Computed values

Formula, Symmetry, Case, Theory, Remark, Result, lab value
Sc6SbAs2Se3, C2/m, -, HSE06 hybrid DFT, -, elastic-constant Debye temperature T_D 396.7 K, -
Hf₃TaAl₂C₂, P3m1, -, SOGGA, -, electronic density of states near the Fermi level (within about 0.2 eV) 0.327 states/eV per atom, -
PbNi₂Sn₂O₇, I4/mmm, -, DFT (PBEsol), not the ground state, v_t (polycrystal) 2.926 km/s; elastic-constant Debye temperature T_D 427.3 K, -
Mg₄VO₅, I4/m, -, PET-OMat-S (machine-learned potential), not the ground state, min. optical phonon freq. at Γ (imag. as negative) 253.0 cm^-1, -
SrMoSe₄, I4₁/a, -, DFT (PBEsol), -, ΔH_f -0.70 eV atom⁻¹, -
ordered Mg₀.₄Cd₀.₆O, I4/mmm, -, MACE-MPA-0 (machine-learned potential), -, cell volume per atom 12.3 Å³ per atom, -
MgZnTe2, P-4m2, -0.75% biaxial strain in the (001) plane, r2SCAN meta-GGA, -, a 4.398 angstrom; c-axis lattice parameter 12.78 angstrom; ρ 4.633 g/cm3; mean nearest-neighbour distance 2.704 angstrom; minimum first-shell coordination distance d_min of Te 2.661 angstrom; distance from Te to its farthest first-shell neighbor 2.777 angstrom, -
Sn₂NbS₃Se₃, P3m1, at 2 GPa, HSE06+D3(BJ), -, electronic density of states near the Fermi level (within about 0.2 eV) 0.212 states/eV per atom, -
NaLiTa₂S₄, P3̄m1, -, DFT-LDA, -, min. optical phonon freq. at Γ (imag. as negative) 46.88 cm^-1, -
SrAg₄Sb₂, R3̄m, -, r2SCAN+SOC, -, electronic density of states near the Fermi level (within about 0.2 eV) 0.127 states/eV per atom, -
CsKRb₂Te₂, P3̄m1, -, DFT (PBEsol), -, cell volume per atom 41.4 Å³ per atom, -
Ga4Al2P3As3, P-4m2, -, r2SCAN+D4, without LO-TO splitting, highest phonon wavenumber at q = 0 (without LO–TO splitting) 446 cm^-1, -
Y₆AlGaSe₄, C2/m, -, WC, -, electronic density of states near the Fermi level (within about 0.4 eV) 0.292 states/eV per atom, -
YGa₂AlN₄, Pmm2, -, HSE06 hybrid DFT, -, computed band gap 2.77 eV, -
TiAg₃Se₄, P4̄3m, -, MACE-MPA-0 (machine-learned potential), -, polycrystalline longitudinal sound velocity 2.349 km/s; v_t (polycrystal) 1.286 km/s; elastic-constant Debye temperature T_D 135.9 K, -
CaLuS₂, P4/mmm, -, r2SCAN meta-GGA, -, stiffness matrix element C13 22.58 GPa; stiffness matrix element C33 217.4 GPa; stiffness matrix element C44 42.95 GPa; ν (Hill average) 0.228; polycrystalline longitudinal sound velocity 5.389 km/s; v_t (polycrystal) 3.199 km/s, -
Na₂TaNbO₆, Imm2, -, SOGGA, -, conduction-band effective mass 0.45 m_0, -
zinc-blende cadmium telluride, F4̄3m, -2% biaxial strain in the (110) plane, HSE06 hybrid DFT, -, computed smallest direct gap 1.489 eV, unstrained CdTe (F-43m): band gap 1.44 eV (298 K)
Cu₂NiSiS₃Te, Cm, -, HSE06 hybrid DFT, -, ΔH_f -0.51 eV atom⁻¹, -
Ti3Rh, Pm-3n, -, r2SCAN+D3(BJ)-ATM, -, electronic density of states near the Fermi level (within about 0.2 eV) 1.371 states/eV per atom, -
Bi₂ScAlO₆, R3, +0.75% biaxial strain in the (0001) plane, N12-SX, -, computed band gap 4.34 eV, -
TiTaSi₂, P2/m, -, DFT (PBEsol), -, B_0 168 GPa, -
ScY₂AlN₄, P2/m, -, TASK, doubtful, conduction-band effective mass 0.31 m_0, -
ordered Sc₀.₅In₀.₅N, R3̄m, at 4 GPa, PET-MAD-S 1.6 (machine-learned potential), -, lattice thermal conductivity (κ_xx + κ_yy + κ_zz)/3 at room temperature 18.92 W m-1 K-1; in-plane (⊥ c) lattice thermal conductivity at room temperature 20.67 W m-1 K-1; κ_ph ∥ c at room temperature 15.42 W m-1 K-1; average κ_L at room temperature (isotopically pure) 18.94 W m-1 K-1, -